First-principles data

tetragonal Ga5PAs4 (I-4m2) (ε_biax = +1.6% in the (001) plane, all other strains zero) was studied in PET-MAD-S 1.6 (machine-learned potential), where its lowest optical phonon frequency at Γ (imaginary shown as negative) equals 62.86 cm⁻¹.